Calculated properties

Within DFT (r2SCAN), interstitial H (charge +1) in amorphous phase of In-Ga-Zn-O with 5:1:3 cation stoichiometry (remark: not checked against measurements; a learned potential made the glass; without the cell's charged background, about 0.2 eV higher per unit of positive charge; with the core hole its sign may differ; some sites aren't minima in HSE06; some sites include a lasting rearrangement of the glass) is found to have an initial-state O 1s binding-energy shift (averaged over the O other than a hydroxyl's within 4 Å of the defect, relative to the same atoms without it, mean over 25 sites) of 0.07 eV, an initial-state O 1s binding-energy shift (averaged over the O other than a hydroxyl's within 4 Å of the defect, relative to the same atoms without it, lowest of 25 sites) of -0.13 eV and an initial-state O 1s binding-energy shift (averaged over the O other than a hydroxyl's within 4 Å of the defect, relative to the same atoms without it, highest of 25 sites) of 0.16 eV.
The (Si_La–Sr_La) defect complex in A-type lanthanum(III) oxide (charge -2, C1 symmetry, local vibrational mode: the 2nd highest of 2, mainly a stretch of O-Si) was studied in PBEsol at r2SCAN's lattice (remark: its lab check passed, but had no case like this; the structure may be metastable in r2SCAN), where its harmonic wavenumber equals 643 cm-1.
Within LAK on r2SCAN geometries, an O atom (bonded to 2 In, 1 Ga and 1 Zn; 3.73 Å from the defect) at an O vacancy (charge +2; the missing O was bonded to 1 In, 2 Ga and 1 Zn; nearest metals In at 1.9 Å, Ga at 2.2 Å, Zn at 2.2 Å, Ga at 2.3 Å and Zn at 2.9 Å) in amorphous phase of In-Ga-Zn-O with 2:1:1 cation stoichiometry (remark: such values missed their lab check; a learned potential made the glass) is found to have a quadrupole coupling C_Q of ¹⁷O of 1.97 MHz.
Within hybrid DFT (HSE06), an O atom (bonded to 3 Zn at 2.00 to 2.07 Å and 1 In at 2.17 Å; 6.0 Å from the defect's centre; 6.9 Å into the amorphous InGaZn4O7 from the interface) at N on O's site with added H (charge +3; spin moment 1 μB; 5.8 Å into the amorphous InGaZn4O7 from the interface) in a stack of Al2O3 on InGaZn4O7 (both amorphous) (remark: one small model of the interface; includes a wider rearrangement of the stack; atoms move off their sites) is found to have an intrinsic-atomic-orbital (IAO) charge of O (ground state) of -1.22 e.
Mo(C6H6)2* → Mo(C6H6)* + C6H6* on the Mo/N-terminated β-Mo2N(001) surface was studied in r2SCAN+rVV10//rev-vdW-DF2 (remark: the same calculation in rev-vdW-DF2 missed its lab check; the path may rise further; a lower path, on which other bonds change too, may exist; only an estimate, as no saddle converged), where its energy of the transition state relative to the gas-phase reactant equals -0.62 eV.
Within hybrid DFT (HSE06), the Pt_i defect in monoclinic arsenic(III) selenide (space group P21/c) (remark: a lower state may be missing; spin-orbit coupling matters here, and is left out; less sure for a partly filled d or f shell; this method missed its lab check) is found to have a transition level above valence band (+2/0) of 0.81 eV, a transition level below conduction band (+2/0) of 1.23 eV, a transition level above valence band (0/-2) of 1.73 eV and a transition level below conduction band (0/-2) of 0.31 eV.
The band of the antisymmetric Si-C stretch of CH3 bonded to Si (2 modes per cell) at the reacting site after the step C-H* + SiMe3(NMe2) → C-SiMe3* + HNMe2 on H-terminated diamond(111) (one H per surface C atom) (cell area 0.9 nm²) was studied in DFT-PBEsol (remark: not checked against measurements; the product may have lower forms), where its infrared intensity (per cell, field normal to the surface) equals 0.0 km/mol.
Within HSE06 on r2SCAN geometries, an In atom (bonded to 6 O; 2.06 Å from the defect) at an O vacancy (charge +2; the missing O was bonded to 4 In; nearest metals In at 2.1 Å, In at 2.2 Å, In at 2.5 Å, In at 2.7 Å and In at 3.0 Å) in amorphous In-Ga-Zn oxide (In:Ga:Zn = 10:1:1) (remark: such values missed their lab check, which had only other elements; a learned potential made the glass; includes a lasting rearrangement of the glass) is found to have a quadrupole coupling C_Q of ¹¹⁵In of 130 MHz.
A Zn atom (bonded to 4 O; 3.71 Å from the defect) at an O vacancy holding one H (charge +1; as H on metal; the missing O was bonded to 4 Zn; nearest metals Zn at 1.9 Å, Zn at 1.9 Å, Zn at 2.0 Å, Zn at 2.5 Å and Zn at 3.5 Å) in amorphous In-Zn oxide (In:Zn = 1:2) was studied in DFT (r2SCAN) (remark: such values missed their lab check; a learned potential made the glass), where its quadrupole coupling C_Q of ⁶⁷Zn equals 17.2 MHz and its field-gradient asymmetry η equals 0.11.
The band of the O-H stretch of hydrogen-bonded OH bonded to two Hf (the higher in wavenumber of 2 such; one mode per cell) at the reacting site after the step O-H* + O-HfCl3* → (O)2HfCl2* + HCl (earlier: HfCl4 binds at O-H and loses Cl as HCl) on amorphous HfO2 with 6.7 OH per nm² (1.2 nm² cell) was studied in DFT-PBEsol (remark: not checked against measurements; one small patch, and a learned potential made the glass; the product may have lower forms), where its infrared intensity (per cell, field normal to the surface) equals 2.7 km/mol.
An O atom (neighbours In at 2.11 Å (which has 5 O), In at 2.12 Å (6 O), In at 2.13 Å (4 O); 2.41 Å from the defect) at an O vacancy (charge +2; the missing O was bonded to 4 In; nearest metals In at 2.4 Å, In at 2.4 Å, In at 2.6 Å, In at 2.7 Å and In at 3.6 Å) in amorphous indium-zinc oxide (5:1 In:Zn) (broadening width 1 eV, energies corrected to reproduce the experimental peak in ZnO) was studied in r2SCAN with a full core hole (remark: such values missed their lab check; a learned potential made the glass), where its onset of the O K-edge absorption (where the cross-section reaches 0.25 Mb) equals 531.21 eV, its centroid of the O K-edge absorption (over 528 to 548 eV) equals 538.15 eV, its peak energy of the O K-edge absorption (1st of 4 peaks) equals 533.6 eV, its peak energy of the O K-edge absorption (2nd of 4 peaks) equals 536.9 eV, its peak energy of the O K-edge absorption (3rd of 4 peaks) equals 540.7 eV and its peak energy of the O K-edge absorption (4th of 4 peaks) equals 546.5 eV.
Within HSE06 ΔSCF on r2SCAN+rVV10 geometries, a surface O atom (bonded to 2 Al, and to C of the adsorbate; 1.3 Å below the adsorbate-free surface's top heavy atom) beside intact adsorbed acetic acid on hydroxylated (1-102) surface of α-Al2O3 with OH coverages of 4.1 nm⁻² (terminal) and 4.1 nm⁻² (bridging) (0.82 nm⁻² coverage) (remark: a bond of the surface opens) is found to have a core-level O 1s binding energy (from the vacuum level of the adsorbate-free surface, calibrated to one measured line) of 536.72 eV and a core-level O 1s binding-energy shift (relative to the substrate's own line) of 0.96 eV.
Within DFT (r2SCAN), a Si dangling bond (backed by two Si and one O) near the interface of HfO2 on Si(001) (0.4 Å into the Si from interface 1, the upper (001) face of Si against HfO2, total charge 0, reaction: Si-H + H2O → Si-OH + H2) (remark: one path at one site in one model; the reactants have a lower arrangement; the start differs between HSE06 and r2SCAN; not checked against measurements) is found to have a reaction energy (final less initial state) of -1.10 eV.
the reaction Ni(tmeda)Cl2* → Ni(CH3N(CH2)CH2CH2N(CH3)CH3)Cl2* + H* on Ni/Si-terminated NiSi(111) precovered with 2.6 H per nm² (1.54 nm² cell, tmeda: tetramethylethylenediamine) was studied in optB88-vdW//rev-vdW-DF2 (remark: the same calculation in rev-vdW-DF2 missed its lab check on clean surfaces' barriers; only an estimate, as no saddle converged), where its energy of the transition state relative to the gas-phase reactant equals 0.45 eV.
gaseous SiCl2(SMe2) (name: dichloro(dimethyl sulfide)silicon) was studied in G0W0@ωB97X-D3(BJ)//ωB97X-D3(BJ) (remark: not checked against measurements), where its binding energy of occupied level 15 (counted from the highest, with levels of like energy grouped) equals 20.9 eV, its binding energy of occupied level 16 (counted from the highest, with levels of like energy grouped) equals 23.9 eV, its binding energy of occupied level 17 (counted from the highest, with levels of like energy grouped) equals 24.1 eV, its binding energy of occupied level 18 (counted from the highest, with levels of like energy grouped) equals 24.7 eV and its binding energy of occupied level 19 (counted from the highest, with levels of like energy grouped) equals 26.4 eV.
the gas-phase protolysis NbCp(CO)4 + HI → NbI(CO)4 + CpH was studied in ωB97M-V//ωB97X-D3(BJ) (remark: this method missed its lab check on activation energies), where its activation enthalpy at 298 K (from separated reactants, singlet path) equals 119.0 kJ/mol.
Within ωB97X-D3(BJ), a gas-phase ligand-exchange intermediate (reactants CoCl2 + AlI3, products CoClI + AlClI2) (quartet, with both the old and the new bonds) is found to have a Al-Cl distance (bond that the reaction forms) of 2.19 Å and a Al-Cl Mayer bond order (bond that the reaction forms) of 0.86.
Ni on Al's site at the threading mixed (a+c) dislocation in AlN (space group P63mc) (Burgers vector 1/3⟨11-23⟩, line along [0001], glide plane (1-100), lowest core structure found, one defect per 10.0 Å of line) was studied in HSE06 on r2SCAN geometries (remark: not checked against measurements), where its transition level above the bulk valence band (-1/-2, in the bulk) equals 4.77 eV.
oxygen vacancy with 2 incorporated hydrogen atoms near the interface of monoclinic HfO2(001) on amorphous SiO2 (at a depth of 0.2 Å in monoclinic HfO2 from interface 1) was studied in hybrid DFT (HSE06) (remark: one site in one model), where its net spin moment (charge state +2) equals 0.00 μB.
The Mg_i defect in ordered ZnSe0.25S0.75 (space group P-43m) (alloy with an ordered atomic arrangement) was studied in r2SCAN with HSE06 band edges (remark: a lower state may be missing; the guest may have taken a host atom's site), where its zero phonon line (hole capture at charge 0) equals 2.37 eV, its relaxation energy (hole capture at charge 0) equals 0.45 eV, its mean phonon energy (hole capture at charge 0) equals 31 meV, its lower bound on the Huang Rhys factor (hole capture at charge 0) equals 14.5, its classical barrier to nonradiative capture (hole capture at charge 0) equals 2.05 eV and its emission width at 300 K (hole capture at charge 0) equals 0.38 eV.
A Zn atom (neighbours O at 2.00, 2.02 and 2.08 Å; H at 1.62 Å; nearest metal Zn at 2.68 Å; 1.62 Å from the defect) at an O vacancy with one H 3.0 Å away (charge -1; as H on metal; the missing O was bonded to 1 In and 3 Zn; the metals nearest to the vacant site are Zn at 1.4 Å, Zn at 1.5 Å, In at 2.1 Å, Zn at 2.5 Å and Zn at 3.2 Å) in amorphous indium-zinc oxide (1:3 In:Zn) was studied in HSE06 ΔSCF on r2SCAN geometries (remark: not checked against measurements; a learned potential made the glass; it may ionize in a larger cell; metals trap two of the electrons, and in HSE06 such forms are almost never as stable as charge +1; without the cell's charged background, about 0.2 eV higher per unit of positive charge), where its core-level Zn 2p binding-energy shift (relative to its element's mean in the defect-free film) equals 0.32 eV.
An O atom (neighbours Ga at 1.86 Å (which has 5 O), Ga at 1.86 Å (3 O); 3.15 Å from the defect) at an O vacancy (charge 0; the missing O was bonded to 3 Ga; nearest metals Ga at 1.5 Å, Ga at 1.7 Å, Ga at 2.5 Å, Ga at 3.3 Å and Ga at 3.5 Å) in amorphous In-Ga-Zn oxide (In:Ga:Zn = 1:4:1) was studied in r2SCAN with a full core hole (remark: such values missed their lab check; a learned potential made the glass), where its shift of the onset of the O K-edge absorption (relative to the same atom without the defect) equals -0.48 eV and its shift of the centroid of the O K-edge absorption (relative to the same atom without the defect) equals 0.04 eV.
layered hexagonal AlN alloyed with Ga and Lu (16.7% and 16.7% of the cation sublattice, respectively), flat layers imposed (0 GPa, Al32Ga8Lu8N48 quasirandom supercell, single configuration) was studied in r2SCAN+rVV10, where its mean Bader charge of Al equals 2.51 e, its mean Bader charge of Ga equals 1.68 e, its mean Bader charge of Lu equals 1.93 e and its mean Bader charge of N equals -2.27 e.
The band of the symmetric Si-C stretch of CH3 bonded to Si (mixed with the symmetric Si-O stretch of O bonded to two Si; one mode per cell) at the reacting site before the step O-SiMe3* + BCl3 → O-BCl2* + SiMe3Cl (earlier: SiMe3(NMe2) binds at O-H and loses NMe2 as HNMe2) on α-cristobalite SiO2(101) surface with 4.9 single silanol groups per nm² (cell area 1.6 nm²) was studied in DFT-PBEsol (remark: not checked against measurements; less sure, as it couples to atoms that were held), where its infrared intensity (per cell, field normal to the surface) equals 2.7 km/mol.
An O atom (neighbours In at 2.11 Å (which has 6 O), In at 2.14 Å (6 O), In at 2.18 Å (6 O), In at 2.43 Å (7 O), Zn at 2.49 Å (5 O)) in amorphous In-Ga-Zn oxide (In:Ga:Zn = 3:1:2) (defect-free, quenched sample 6, 1 eV broadening, energy scale calibrated to ZnO's measured peak) was studied in LAK with a full core hole on r2SCAN geometries (remark: such values missed their lab check; a learned potential made the glass), where its onset of the O K-edge absorption (where the cross-section reaches 0.25 Mb) equals 531.76 eV, its centroid of the O K-edge absorption (over 528 to 548 eV) equals 538.46 eV, its peak energy of the O K-edge absorption (1st of 3 peaks) equals 533.2 eV, its peak energy of the O K-edge absorption (2nd of 3 peaks) equals 538.9 eV and its peak energy of the O K-edge absorption (3rd of 3 peaks) equals 543.5 eV.
Within G0W0@ωB97X-D3(BJ)//ωB97X-D3(BJ), gaseous Rh(dmae) (name: (2-dimethylaminoethoxo)rhodium) (remark: not checked against measurements; a ground state's spin is unsure; spin-contaminated) is found to have a binding energy of occupied level 19 (counted from the highest, with levels of like energy grouped) of 23.6 eV, a binding energy of occupied level 20 (counted from the highest, with levels of like energy grouped) of 28.5 eV and a binding energy of occupied level 21 (counted from the highest, with levels of like energy grouped) of 29.4 eV.
The reaction NH2N(CH3)2(g) → NH2* + N(CH3)2* (dissociative adsorption; NH2 goes to the Sb atom and N(CH3)2 to the Ga atom) at two bonded surface atoms (bare Ga and bare Sb) on clean (110)-oriented GaSb surface (1.58 nm² surface cell) was studied in transition-state theory on r2SCAN+rVV10 (remark: this method missed its lab check on barriers; its electronic state is in doubt), where its log10 of the rate of crossing the barrier in s⁻¹ (from the gas at 1 Torr, per free site, 400 °C) equals 0.1, its log10 of the rate of crossing the barrier in s⁻¹ (from the gas at 1 Torr, per free site, 550 °C) equals 0.3, its log10 of the rate of crossing the barrier in s⁻¹ (from the gas at 1 Torr, per free site, 700 °C) equals 0.5, its log10 of the rate constant of crossing the barrier in s⁻¹ (from the adsorbed state, 400 °C) equals 3.1, its log10 of the rate constant of crossing the barrier in s⁻¹ (from the adsorbed state, 550 °C) equals 5.0 and its log10 of the rate constant of crossing the barrier in s⁻¹ (from the adsorbed state, 700 °C) equals 6.3.
the surface reaction HCN(ads) → CH(ads) + N(ads) on CoAl(110) (Al/Co termination, Al precoverage 14.3 nm⁻²) (surface cell area 0.91 nm²) was studied in harmonic transition-state theory on optB88-vdW//rev-vdW-DF2 (remark: the same calculation in rev-vdW-DF2 missed its lab check on clean surfaces' barriers; the surface itself rearranges), where its log10 of the backward rate constant in s⁻¹ (300 °C, per site at unit coverages) equals -10.0.
Within r2SCAN ΔSCF on r2SCAN+rVV10 geometries, a Si atom (bonded to 2 Cl, and to O and Ir of the surface) of intact adsorbed SiCl2 on Ir(111), with a quarter layer of O in fcc hollows (2×2) (coverage 0.98 per nm²) (remark: not checked against measurements; a bond of the surface opens) is found to have a core-level Si 2p3/2 binding-energy shift (relative to Si bonded to 2 Cl in gaseous SiCl2, after adding the adsorbate-free surface's work function) of -2.84 eV, an initial-state part of the Si 2p3/2 shift (relative to Si bonded to 2 Cl in gaseous SiCl2, after adding the adsorbate-free surface's work function) of 0.25 eV and a final-state (screening) part of the Si 2p3/2 shift (relative to Si bonded to 2 Cl in gaseous SiCl2, after adding the adsorbate-free surface's work function) of -3.09 eV.
Within HSE06 on r2SCAN geometries, an O atom (bonded to 3 Ga; 3.03 Å from the defect) at interstitial H (charge -1; as H on metal; nearest metals Ga at 1.6 Å, Ga at 1.8 Å, Ga at 3.3 Å, Ga at 3.3 Å and Ga at 3.4 Å) in Ga2O3 in the amorphous state (remark: such values missed their lab check; a learned potential made the glass; usually not the lowest form at this charge) is found to have a quadrupole coupling C_Q of ¹⁷O of 4.82 MHz.
Within r2SCAN + a Boltzmann size-effect model, Ni4 W1 (space group I4/m) ((111)-oriented single crystal, current direction [10-1], completely diffuse boundary scattering at the surfaces) (remark: not checked against measurements; its bulk resistivity comes from a calculation that missed its lab check) is found to have a square-wire resistivity at 295 K (5 nm wide) of 56.3 μΩ cm, a square-wire resistivity at 295 K (10 nm wide) of 42.0 μΩ cm and a square-wire resistivity at 295 K (20 nm wide) of 35.0 μΩ cm.
Within DFT (r2SCAN), a substitutional silicon impurity at the Σ5 (210)[001] symmetric tilt grain boundary in face-centered cubic copper (coverage of 1 Si per 0.14 nm² of grain boundary, loaded in tension perpendicular to the boundary at 0 K without Poisson contraction, 30-site bicrystal supercell with a smallest lateral dimension of 3.6 Å and boundaries separated by 12 Å, strain referenced to the pristine bicrystal's length) (remark: not fully relaxed) is found to have a radius of the largest void, to the nearest nucleus (at 21% strain) of 2.8 Å and a largest lateral slip between neighbouring atoms (at 21% strain) of 2.1 Å.